hydroxylated α-Al2O3(0001) with 15.3 bridging OH/nm², reaction O-H* + SiH2I2 → O-SiH2I* + HI (first ligand exchange), 1.37 nm² simulation cell; rev-vdW-DF2//r²SCAN+rVV10 (remark: r2SCAN+rVV10 missed its lab check on barriers; the saddle covers only part of the step); forward barrier from an intermediate state: 0.19 eV; apparent activation energy (TS relative to the separated reactants): -0.32 eV; overall energy barrier including desorption (largest rise from any state to a later one): 0.66 eV
amorphous carbon-doped silicon oxide (SiCOH) with a methyl/Si molar ratio of unity (represented by Si22C22O33H66), reaction Si-CH3 + NH3 → Si-NH2 + CH4 of one molecule with one Si-CH3 bond, lowest obtained in a survey of bonds of the same type; PBE0-D3(BJ) on r²SCAN+rVV10 geometries (remark: the same calculation in r2SCAN+rVV10 missed its lab check on reaction energies; the glass is a bond-switching model); final-state energy relative to the free reactant molecule and pristine glass (by-product in the gas phase, negative if exoergic): -0.75 eV
clean W(110), tetrakis(dimethylamido)hafnium adsorbed on a full inhibitor layer of pyridine (bound by pyridine → C5H4N* + ½ H2; 4.7 per nm²), 1.48 nm² periodic slab model; transition-state theory on r²SCAN+rVV10 (remark: not checked against measurements; with estimated vibrations); 150 °C rate constant for desorption as the intact molecule, as log10(k/s⁻¹): 12.2
amorphous In-Ga-Zn-O (In:Ga:Zn = 1:1:4), Ga atom (bonded to 4 O; 3.14 Å from the defect) at an O vacancy holding two H (charge +2; as one H on metal and a hydroxyl; the missing O was bonded to 1 In and 3 Zn; nearest metals Zn at 1.9 Å, Zn at 2.0 Å, Zn at 2.4 Å, In at 2.6 Å and Ga at 3.1 Å); LAK on r²SCAN geometries (remark: such values missed their lab check; a learned potential made the glass); ⁷¹Ga C_Q: 10.3 MHz
amorphous In-Ga-Zn oxide (In:Ga:Zn = 2:1:3), Zn atom (bonded to 4 O at 1.97 to 2.02 Å), defect-free, quenched sample 1; HSE06 on r²SCAN geometries (remark: such values missed their lab check; a learned potential made the glass); ⁶⁷Zn quadrupolar coupling constant C_Q: 21.4 MHz
amorphous HfO2 with 6.7 OH per nm², surface Hf atom (bonded to 7 O; 2.5 Å below the adsorbate-free surface's top heavy atom) beside intact adsorbed ZrCp(NMe2)3, coverage 0.84 per nm²; PBEsol ΔSCF on r²SCAN+rVV10 geometries (remark: its lab check passed, but had no case like this; one small patch, and a learned potential made the glass; a bond of the surface opens; less sure for a transition metal in a compound); XPS chemical shift of Hf 4f7/2 from the substrate component: 0.53 eV
gaseous Ti(OMe), name: methoxotitanium; B2GP-PLYP-D3(BJ)//ωB97X-D3(BJ) (remark: the doublet is spin-contaminated, so the true gap may differ much; a ground state's spin is unsure); electronic energy difference E(doublet) − E(quartet): 0.01 eV
antiphase boundary on (0 1 1) with displacement vector 1/2[1 0 0] in fluorite CoSi2; r2SCAN (remark: not checked against measurements); antiphase boundary energy: 0.376 J/m²
gas-phase dissociative electron attachment e⁻ + TiF(NMe2) → Ti(NMe2)⁻ + F; PBE0-D3(BJ)//ωB97X-D3(BJ) (remark: not checked against measurements); thermodynamic threshold energy at 0 K: 5.81 eV
Ru (P6_3/mmc, hexagonal), point defect Mn(Ru); RPBE (remark: it's magnetic in only some functionals); μ_Mn of the defect atom (local, > 0 if aligned with the cell moment): 2.36 Bohr magnetons
interstitial fluorine in the subsurface region of stepped Mo(321), 1.8 F nm⁻², minimum-energy subsurface site no deeper than 2.15 Å; rev-vdW-DF2 (remark: a host atom moved far off its site); smallest of the three fluorine vibration frequencies in the rigid-lattice approximation: 181 cm^-1; F vibrational frequency (second highest of three modes, frozen lattice): 285 cm^-1; highest of the three vibrational frequencies of F (host atoms fixed): 342 cm^-1
gas-phase EI fragmentation pathway MnH(CO)2 + e⁻ → Mn(CO)2 + H⁺ + 2e⁻; ωB97M-V//ωB97X-D3(BJ) (remark: not checked against measurements; a ground state's spin is unsure); thermodynamic threshold energy at 0 K: 16.19 eV
silanol-terminated SiO2 (α-cristobalite, (101) face) with 4.9 single ≡Si–OH sites per nm², O atom (in Cl3H3HfO4Ta; bonded to Ta and Hf; accepting an H bond from O) of the adsorbed product of the step Ta-O-H* + HfCl4 → Ta-O-HfCl3* + HCl (earlier: TaCl5 binds at O-H and loses Cl as HCl, then H2O replaces the grafted group's Cl with OH, releasing HCl (four times)), at a coverage of 0.61/nm²; HSE06 ΔSCF on r²SCAN+rVV10 geometries (remark: not checked against measurements; the product may have lower forms); oxygen 1s core-electron binding energy shift (ΔCEBE) from O bonded to 2 H in gaseous H2O: -3.45 eV
amorphous GeO2 with one added Mo atom, averaged over the lowest-energy site in each cell; r²SCAN+rVV10 on r²SCAN geometries (remark: not checked against measurements; a learned potential made the glass); (2+/3+) CTL above the VBM: 1.26 eV; (+/2+) CTL above the VBM: 1.71 eV; (0/+) CTL above the VBM: 3.06 eV
Si, point defect Ca(i), charge +1, spin 1/2, about C3v symmetry, nucleus: Si with 4 Si at 2.35 to 2.36 Å, 5.98 Å from the atom with the most spin, mean of 3 alike; PBEsol on HSE06 geometries (remark: probably depends on the cell's size; the isotropic part lacks core polarization); isotropic hyperfine constant a(²⁹Si): -25.6 MHz; anisotropic ²⁹Si hyperfine constant b (A∥ = a + 2b): -0.35 MHz
W(CO)6 adsorbed on bare NiAl(110), coverage 1.08 per nm², intact; r²SCAN+rVV10 (remark: at best metastable, as a reacted form is lower in r2SCAN+rVV10); E_def,surf: 0.50 eV; adsorbate preparation energy: 2.76 eV; interaction energy of adsorbate and substrate frozen in their adsorbed geometries: -4.20 eV; nonlocal correlation contribution to the adsorption energy (dispersion): -0.77 eV
amorphous In-Ga-Zn oxide (In:Ga:Zn = 3:1:1), O atom (neighbours In at 2.09 Å (which has 5 O), In at 2.12 Å (5 O), In at 2.12 Å (5 O); 2.35 Å from the defect) at an O vacancy (charge 0; the missing O was bonded to 3 In and 1 Ga; nearest metals In at 1.7 Å, Ga at 1.7 Å, In at 2.6 Å, In at 2.8 Å and In at 3.5 Å); r2SCAN (remark: such values missed their lab check; a learned potential made the glass); C_Q(¹⁷O): 4.73 MHz; electric field gradient asymmetry parameter: 0.55
CH3CH2C adsorbed on the N termination of epsilon-TaN(10-11); r²SCAN+rVV10//rev-vdW-DF2 (remark: the same calculation in rev-vdW-DF2 missed its lab check); formation energy relative to CH4(g) and H2(g): 1.44 eV
amorphous Si3N4 film surface with NH2 and NH site densities of 4.3 and 4.3 nm⁻², respectively, hexanethiol adsorbed, in-plane cell area 1.16 nm², pressure of the gas 10 Pa; transition-state theory on r²SCAN+rVV10 (remark: not checked against measurements; one patch of a glass that a learned potential made; the slab has a lower form); log10 of the equilibrium fractional coverage by the intact molecule at 250 °C, ignoring reactions: -6.2
HfF4(100), reaction Hf* + 4 F* + 3 Sn(acac)2(g) → Hf vacancy + HfF(acac)3(g) + 3 SnF(acac)(g) at a top Hf atom (originally bonded to 6 F), 1.52 nm² cell; r²SCAN+rVV10 (remark: this method missed its lab check on which materials etch); overall reaction energy per atom removed: 2.65 eV
GaN:Ge (P63mc, [Ge] = 2.7×10²¹ cm⁻³, 6.25% of Ga sites), without spin-orbit coupling, periodic arrangement of neutral dopant atoms, undoped bulk r2SCAN cell dimensions; LAK on r²SCAN geometries (remark: not checked against measurements); M_rms·V_cell for dopant scattering of electrons (q = 0.61 Å⁻¹, states 1.21 eV from Ec): 83 eV Å³
the reaction CH3CH2CH2C* → CH3CH2CHC* + H* on Si-terminated Mo3Si(110); optB88-vdW//rev-vdW-DF2 (remark: not checked against measurements); reaction energy at infinite separation of the adsorbed species: 0.24 eV
P21/c Hf0.5Zr0.5O2 with 6.25% of the cations replaced by Ti, εxx = εyy = +1% referred to the polar phase's (001) plane, this phase's own lowest-energy orientation, one SQS realization, Hf15Zr15Ti2O64; HSE06 on r²SCAN+rVV10 geometries (remark: not checked against measurements); theoretical E_gap (counting any defect levels): 4.69 eV
zinc-blende AlP (F-43m), Sb on Al's site, neutral; PBEsol (partly with r²SCAN force constants) + T-matrix and Boltzmann transport (remark: the same calculation in r2SCAN missed its lab check; from a small supercell, whose images affect the defect strongly; the force constants are rough); defect concentration nd that lowers κL by 10% at room temperature: 1.5e+18 cm^-3; defect concentration nd that lowers κL by 50% at room temperature: 3.3e+19 cm^-3